Calculated properties

SevenNet-l3i5 (machine-learned potential) gives rhombohedral Cu<sub>2</sub>NiPd in R-3m a V/N of 12.6 Å³ per atom.
DFT-r2SCAN predicts that the neutral Sn<sub>Te</sub> defect in tetragonal SnIn<sub>2</sub>Te in I-42d (cell size N<sub>atoms</sub> = 32) has a mean outward displacement of first-shell atoms from the defect site of -0.084 Å and a max. displacement of host atoms of 0.136 Å.
DFT-PBEsol gives the Al<sub>B</sub> defect (site 2 of 2) in rhombohedral Ga<sub>2</sub>InB<sub>2</sub>As<sub>5</sub> in R3m (1/8 substitution) a ΔE<sub>sub</sub> of -1.87 eV.
r²SCAN+rVV10 predicts that CdSnSCl2 in Cmcm has a direction-averaged hole mass m<sub>h</sub> (harmonic mean) of 1.613 m_0.
DFT-HSE06 gives trigonal Zr<sub>2</sub>LiN<sub>3</sub> in P-3m1 a calculated band gap of 2.76 eV.
HSE06+D3 predicts that a two-dimensional crystal of orthorhombic digallium pentatelluride in Cmc2<sub>1</sub> (1 layer thick) has a cleaving energy of 0.21 J/m^2.
DFT-r2SCAN predicts that ScFe2GeC in Cmcm has a calculated density of 6.286 g/cm³, an average nearest-neighbour interatomic distance of 2.013 Å, a lattice parameter along the a axis of 3.415 Å, a unit cell dimension b of 10.69 Å, a c of 6.987 Å and a mean separation ⟨d⟩ between germanium and its 6 closest neighbors of 2.360 Å.
DFT-HSE06 gives tetragonal Ag<sub>5</sub>La<sub>4</sub>Sr in P4/mmm an electronic density of states near the Fermi level (within about 0.2 eV) of 0.650 states/eV per atom.
r²SCAN+SOC predicts that the Ge<sub>Ga</sub> defect in tetragonal GaPt<sub>4</sub>Si in P4/mmm (1/4 substitution) (remark: doubtful) has an electronic density of states near the Fermi level (within about 0.4 eV) of 0.232 states/eV per atom.
SevenNet-l3i5 (machine-learned potential) gives tetragonal Mn<sub>6</sub>MoCr<sub>3</sub>V<sub>2</sub> in I4mm a V/N of 11.9 Å³ per atom.
DFT-r2SCAN gives the Ag<sub>Pd</sub> defect (4-fold site) in orthorhombic Pd<sub>3</sub>YBa<sub>2</sub>Sb<sub>4</sub> in C222 (1/9 substitution) a lattice parameter along the a axis of 6.759 Å, a unit cell dimension b of 6.749 Å, a c of 11.81 Å, an average nearest-neighbor distance at the 4-coordinate dopant site of 3.016 Å and a ΔV/V (per-atom volumes) of 0.983 %.
DFT-PBEsol gives In3Ga5C6 in Pm a V/N of 14.3 Å³ per atom.
DFT (LDA) gives cubic Mg<sub>8</sub>SiSn<sub>3</sub> in Pm-3m a V/N of 23.8 Å³ per atom.
DFT-PBEsol predicts that the neutral W<sub>Zn</sub> defect in tetragonal ZnIr<sub>3</sub>W<sub>2</sub> in P4/mmm (cell size N<sub>atoms</sub> = 24) has an electronic density of states near the Fermi level (within about 0.4 eV) of 0.425 states/eV per atom.
DFT-PBEsol gives the Ge<sub>Si</sub> defect (site 1 of 4) in trigonal TiSi<sub>4</sub>TaC<sub>6</sub> in P3m1 (1/16 substitution) a ΔE<sub>sub</sub> of 1.23 eV.
WC gives the (100) surface of LiAg3Cl4 in I-42m (11.6 Å film) an ionization potential of 7.38 eV.
DFT-PBEsol gives the tetragonal potassium tetrafluoronickelate(001) surface in I4/mmm (slab thickness = 6.5 Å) (remark: not the ground state) an ionization potential of 3.72 eV.
r²SCAN+SOC predicts that a neutral H interstitial in CaSc2Pd2 in P4/mbm (30-atom cell, from the pure elements) (remark: doubtful: it includes the strain energy of another functional's geometry) has a formation energy E<sub>f</sub> of -0.71 eV.
DFT-HSE06 gives the tetragonal CuPt<sub>3</sub>(110) surface in P4/mmm (slab thickness = 3.9 Å) a WF of 5.56 eV.
DFT-PBEsol predicts that the neutral Vac<sub>Fe</sub> defect (site 2 of 2) in trigonal Fe<sub>3</sub>LaSr<sub>2</sub>O<sub>9</sub> in P-3m1 (cell size N<sub>atoms</sub> = 45) has an electronic density of states near the Fermi level (within about 0.4 eV) of 0.256 states/eV per atom, a spin polarization near E<sub>F</sub> of -48.49 %, a net spin magnetisation per cell of 25.54 μ_B and a maximum site-projected spin moment of 2.924 μ_B.
ωB97X gives tetragonal dilead molybdate in I4mm a median of the energy distribution of optical transitions of 12.52 eV.
DFT-PBEsol predicts that the P<sub>O</sub> defect in monoclinic europium(II) molybdate in C2/c (1/16 substitution) has a lattice parameter along the a axis of 7.448 Å, a unit cell dimension b of 11.87 Å, a c of 5.314 Å, a mean nearest-neighbor distance d<sub>NN</sub> of the dopant site of 2.172 Å and a ΔV/V (per-atom volumes) of 5.550 %.
DFT-PBEsol gives the Al<sub>Ga</sub> defect in tetragonal GaRh<sub>2</sub>BaAs in I4mm (1/5 substitution) an electronic density of states near the Fermi level (within about 0.4 eV) of 0.373 states/eV per atom.
DFT-PBEsol gives monoclinic Zn<sub>2</sub>Mg<sub>2</sub>Hg<sub>2</sub>SSe<sub>5</sub> in Cm a V/N of 25.1 Å³ per atom.